Ba$_{6}$ZnHfB$_{6}$O$_{18}$ (space group R$\bar{3}$) was studied in r2SCAN meta-GGA, where its E$_{f}$ equals -2.97 eV per atom.
A (102) slab of CoMoB$_{2}$ (space group Pnma) (no spin) was studied in r2SCAN meta-GGA, where its surface energy per unit area equals 3.01 J/m2.
Within r2SCAN0, WHf$_{7}$O$_{16}$ (space group P1) is found to have an average volume per atom of 11.3 Å³ per atom.
Within r2SCAN meta-GGA, a (001) slab of Cu$_{3}$BaSi$_{2}$ (space group Cmcm) is found to have a vacuum work function of 3.01 eV.